Compound  Symmetry  Case  Functional  Remark  ΔE_f [eV]
triclinic Nb4Ru5Ir  P-1  neutral vacancy on the niobium sublattice (9-fold site), supercell size: 30 atoms, reference: pure elements  BEEF-vdW  doubtful: it includes the strain energy of another functional's geometry  2.82
monoclinic Tl2WCl4Br2  C2/m  neutral chlorine on the bromine site, supercell size: 36 atoms, reference: pure elements  r2SCAN  -  -0.36
rhombohedral PbSnRu2O6  R3  neutral vacancy on the ruthenium sublattice (site 2 of 2), supercell size: 30 atoms, reference: pure elements  OFR2  doubtful: it includes the strain energy of another functional's geometry  -0.50
Cu6InGa  P-6m2  neutral In-on-Cu antisite (site 2 of 2), 24-atom cell, from the pure elements  HSE06  doubtful: it includes the strain energy of another functional's geometry  0.90
rhombohedral HfW2Fe9  R-3m  neutral vacancy on the iron sublattice (6-fold site), supercell size: 36 atoms, reference: pure elements  r2SCAN  -  1.81
tetragonal ordered Mg0.5Zn0.5Sc  P4mm  neutral vacancy on the magnesium sublattice, supercell size: 32 atoms, reference: pure elements  PBEsol  -  1.74
tetragonal TiNb3C2N2  I4/mmm  neutral carbon on the nitrogen site, supercell size: 32 atoms, reference: pure elements  r2SCAN  -  0.98
ZrTa2Pt2Se10  P-3m1  neutral Pt vacancy, 45-atom cell, from the pure elements  HSE06+D3(BJ)  doubtful: it includes the strain energy of another functional's geometry  3.87
HfPd6In  P4/mmm  neutral Pd-on-Hf antisite, 32-atom cell, from the pure elements  HSE06  doubtful: it includes the strain energy of another functional's geometry  4.57
K2Y4Cu4Se9  C2/m  neutral Se vacancy (site 2 of 5), 38-atom cell, from the pure elements  PET-MAD-S 1.6 (machine-learned potential)  -  3.75
rhombohedral In3GaAl3N7  R3m  neutral vacancy on the aluminum sublattice (site 2 of 3), supercell size: 42 atoms, reference: pure elements  BEEF-vdW  doubtful: it includes the strain energy of another functional's geometry  7.71
NaSr3RuO6  R-3c  neutral Cu interstitial, 44-atom cell, from the pure elements  r2SCAN  not the ground state  2.60